Computed values

We ran r2SCAN meta-GGA on Nb4SiSe8 (R3m) and found that its root-mean-square displacement of niobium along the c axis at 298 K is 0.078 Å, its root-mean-square displacement of niobium perpendicular to the c axis at 298 K is 0.075 Å, its root-mean-square displacement of silicon along the c axis at 298 K is 0.080 Å, its root-mean-square displacement of silicon perpendicular to the c axis at 298 K is 0.079 Å, its root-mean-square displacement of selenium along the c axis at 298 K is 0.083 Å and its root-mean-square displacement of selenium perpendicular to the c axis at 298 K is 0.084 Å.
When Ga₂TeSeS (#9) is calculated with r2SCAN+rVV10, the u_rms(Ga) along a at 298 K is 0.110 Å, the rms vibrational amplitude of Ga in the b direction at 298 K is 0.111 Å, the root-mean-square displacement of gallium along the c axis at 298 K is 0.110 Å, the u_rms(Te) along a at 298 K is 0.110 Å, the rms vibrational amplitude of Te in the b direction at 298 K is 0.103 Å and the root-mean-square displacement of tellurium along the c axis at 298 K is 0.101 Å.
We ran r2SCAN meta-GGA on CaLa₂PtO₆ (#14) and found that its u_rms(Ca) along a at 298 K is 0.073 Å, its rms vibrational amplitude of Ca in the b direction at 298 K is 0.071 Å, its root-mean-square displacement of calcium along the c axis at 298 K is 0.075 Å, its u_rms(La) along a at 298 K is 0.079 Å, its rms vibrational amplitude of La in the b direction at 298 K is 0.074 Å and its root-mean-square displacement of lanthanum along the c axis at 298 K is 0.080 Å.
We ran r2SCAN meta-GGA on Sc₆WO₁₂ (#148) and found that its root-mean-square displacement of scandium along the c axis at 298 K is 0.067 Å, its root-mean-square displacement of scandium perpendicular to the c axis at 298 K is 0.071 Å, its root-mean-square displacement of tungsten along the c axis at 298 K is 0.054 Å, its root-mean-square displacement of tungsten perpendicular to the c axis at 298 K is 0.054 Å, its root-mean-square displacement of oxygen along the c axis at 298 K is 0.074 Å and its root-mean-square displacement of oxygen perpendicular to the c axis at 298 K is 0.080 Å.
We ran r2SCAN meta-GGA on NdCrOSe2 (C2/m) and found that its u_rms(O) along a at 298 K is 0.073 Å, its rms vibrational amplitude of O in the b direction at 298 K is 0.078 Å, its root-mean-square displacement of oxygen along the c axis at 298 K is 0.081 Å, its u_rms(Se) along a at 298 K is 0.079 Å, its rms vibrational amplitude of Se in the b direction at 298 K is 0.073 Å and its root-mean-square displacement of selenium along the c axis at 298 K is 0.075 Å.
When ScNb₃(PO₄)₆ (#146) is calculated with r2SCAN meta-GGA, the root-mean-square displacement of scandium along the c axis at 298 K is 0.079 Å, the root-mean-square displacement of scandium perpendicular to the c axis at 298 K is 0.073 Å, the root-mean-square displacement of niobium along the c axis at 298 K is 0.068 Å, the root-mean-square displacement of niobium perpendicular to the c axis at 298 K is 0.064 Å, the root-mean-square displacement of phosphorus along the c axis at 298 K is 0.079 Å and the root-mean-square displacement of phosphorus perpendicular to the c axis at 298 K is 0.072 Å.
When 2H-CuFeO₂ is calculated with r2SCAN+U, the root-mean-square displacement of copper along the c axis at 298 K is 0.063 Å, the root-mean-square displacement of copper perpendicular to the c axis at 298 K is 0.128 Å, the root-mean-square displacement of iron along the c axis at 298 K is 0.085 Å, the root-mean-square displacement of iron perpendicular to the c axis at 298 K is 0.066 Å, the root-mean-square displacement of oxygen along the c axis at 298 K is 0.067 Å and the root-mean-square displacement of oxygen perpendicular to the c axis at 298 K is 0.079 Å.
We ran r2SCAN meta-GGA on La4MnOS6 (P63mc) and found that its root-mean-square displacement of lanthanum along the c axis at 298 K is 0.100 Å, its root-mean-square displacement of lanthanum perpendicular to the c axis at 298 K is 0.126 Å, its root-mean-square displacement of manganese along the c axis at 298 K is 0.123 Å, its root-mean-square displacement of manganese perpendicular to the c axis at 298 K is 0.126 Å, its root-mean-square displacement of oxygen along the c axis at 298 K is 0.091 Å and its root-mean-square displacement of oxygen perpendicular to the c axis at 298 K is 0.090 Å.
When VSiO₃ (#15) is calculated with r2SCAN+U, the u_rms(O) along a at 298 K is 0.073 Å, the rms vibrational amplitude of O in the b direction at 298 K is 0.074 Å and the root-mean-square displacement of oxygen along the c axis at 298 K is 0.071 Å.
We ran r2SCAN meta-GGA on ZrMo₂O₈ (#31) and found that its u_rms(O) along a at 298 K is 0.150 Å, its rms vibrational amplitude of O in the b direction at 298 K is 0.144 Å and its root-mean-square displacement of oxygen along the c axis at 298 K is 0.148 Å.
We ran r2SCAN+rVV10 on CsCuS4 (P212121) and found that its u_rms(S) along a at 298 K is 0.112 Å, its rms vibrational amplitude of S in the b direction at 298 K is 0.134 Å and its root-mean-square displacement of sulfur along the c axis at 298 K is 0.149 Å.
We ran r2SCAN meta-GGA on rhombohedral NdAlO₃ and found that its root-mean-square displacement of neodymium along the c axis at 298 K is 0.066 Å, its root-mean-square displacement of neodymium perpendicular to the c axis at 298 K is 0.062 Å, its root-mean-square displacement of aluminum along the c axis at 298 K is 0.054 Å, its root-mean-square displacement of aluminum perpendicular to the c axis at 298 K is 0.055 Å, its root-mean-square displacement of oxygen along the c axis at 298 K is 0.076 Å and its root-mean-square displacement of oxygen perpendicular to the c axis at 298 K is 0.071 Å.
When In₂AlCrO₆ (#146) is calculated with r2SCAN+U, the root-mean-square displacement of indium along the c axis at 298 K is 0.067 Å, the root-mean-square displacement of indium perpendicular to the c axis at 298 K is 0.057 Å, the root-mean-square displacement of aluminum along the c axis at 298 K is 0.063 Å, the root-mean-square displacement of aluminum perpendicular to the c axis at 298 K is 0.059 Å, the root-mean-square displacement of chromium along the c axis at 298 K is 0.056 Å and the root-mean-square displacement of chromium perpendicular to the c axis at 298 K is 0.052 Å.
When Rb4La3YS8 (R-3m) is calculated with r2SCAN+rVV10, the root-mean-square displacement of sulfur along the c axis at 298 K is 0.102 Å and the root-mean-square displacement of sulfur perpendicular to the c axis at 298 K is 0.098 Å.
When BaCu(CO₃)F₂ (#176) is calculated with r2SCAN meta-GGA, the root-mean-square displacement of barium along the c axis at 298 K is 0.088 Å, the root-mean-square displacement of barium perpendicular to the c axis at 298 K is 0.096 Å, the root-mean-square displacement of copper along the c axis at 298 K is 0.086 Å, the root-mean-square displacement of copper perpendicular to the c axis at 298 K is 0.100 Å, the root-mean-square displacement of carbon along the c axis at 298 K is 0.090 Å and the root-mean-square displacement of carbon perpendicular to the c axis at 298 K is 0.079 Å.
When Mg3CdO4 (Cmmm) is calculated with r2SCAN meta-GGA, the u_rms(Mg) along a at 298 K is 0.071 Å, the rms vibrational amplitude of Mg in the b direction at 298 K is 0.071 Å, the root-mean-square displacement of magnesium along the c axis at 298 K is 0.071 Å, the u_rms(Cd) along a at 298 K is 0.062 Å, the rms vibrational amplitude of Cd in the b direction at 298 K is 0.062 Å and the root-mean-square displacement of cadmium along the c axis at 298 K is 0.064 Å.
When ZnPdF6 (R-3) is calculated with r2SCAN meta-GGA, the root-mean-square displacement of zinc along the c axis at 298 K is 0.086 Å, the root-mean-square displacement of zinc perpendicular to the c axis at 298 K is 0.091 Å, the root-mean-square displacement of palladium along the c axis at 298 K is 0.073 Å, the root-mean-square displacement of palladium perpendicular to the c axis at 298 K is 0.078 Å, the root-mean-square displacement of fluorine along the c axis at 298 K is 0.113 Å and the root-mean-square displacement of fluorine perpendicular to the c axis at 298 K is 0.108 Å.
When tetragonal spinel LiZnNbO₄ is calculated with r2SCAN meta-GGA, the root-mean-square displacement of oxygen along the c axis at 298 K is 0.084 Å and the root-mean-square displacement of oxygen perpendicular to the c axis at 298 K is 0.084 Å.
When AlTaO₄ (#30) is calculated with r2SCAN meta-GGA, the u_rms(Al) along a at 298 K is 0.057 Å, the rms vibrational amplitude of Al in the b direction at 298 K is 0.067 Å, the root-mean-square displacement of aluminum along the c axis at 298 K is 0.072 Å, the u_rms(Ta) along a at 298 K is 0.055 Å, the rms vibrational amplitude of Ta in the b direction at 298 K is 0.052 Å and the root-mean-square displacement of tantalum along the c axis at 298 K is 0.055 Å.
We ran r2SCAN+rVV10 on Tl₂C₂O₄ (#14) and found that its u_rms(O) along a at 298 K is 0.157 Å, its rms vibrational amplitude of O in the b direction at 298 K is 0.154 Å and its root-mean-square displacement of oxygen along the c axis at 298 K is 0.166 Å.
We ran r2SCAN meta-GGA on hexagonal RhB and found that its root-mean-square displacement of rhodium along the c axis at 298 K is 0.059 Å, its root-mean-square displacement of rhodium perpendicular to the c axis at 298 K is 0.056 Å, its root-mean-square displacement of boron along the c axis at 298 K is 0.086 Å and its root-mean-square displacement of boron perpendicular to the c axis at 298 K is 0.069 Å.
We ran r2SCAN+rVV10 on CsHoZnTe3 (Cmcm) and found that its u_rms(Cs) along a at 298 K is 0.144 Å, its rms vibrational amplitude of Cs in the b direction at 298 K is 0.141 Å, its root-mean-square displacement of cesium along the c axis at 298 K is 0.183 Å, its u_rms(Ho) along a at 298 K is 0.102 Å, its rms vibrational amplitude of Ho in the b direction at 298 K is 0.132 Å and its root-mean-square displacement of holmium along the c axis at 298 K is 0.104 Å.
We ran r2SCAN meta-GGA on CaPdPt₂O₆ (#65) and found that its u_rms(Pt) along a at 298 K is 0.048 Å, its rms vibrational amplitude of Pt in the b direction at 298 K is 0.054 Å, its root-mean-square displacement of platinum along the c axis at 298 K is 0.051 Å, its u_rms(O) along a at 298 K is 0.066 Å, its rms vibrational amplitude of O in the b direction at 298 K is 0.067 Å and its root-mean-square displacement of oxygen along the c axis at 298 K is 0.072 Å.
We ran r2SCAN meta-GGA on α-AgF₂ (#61) and found that its u_rms(Ag) along a at 298 K is 0.101 Å, its rms vibrational amplitude of Ag in the b direction at 298 K is 0.095 Å, its root-mean-square displacement of silver along the c axis at 298 K is 0.117 Å, its u_rms(F) along a at 298 K is 0.136 Å, its rms vibrational amplitude of F in the b direction at 298 K is 0.133 Å and its root-mean-square displacement of fluorine along the c axis at 298 K is 0.146 Å.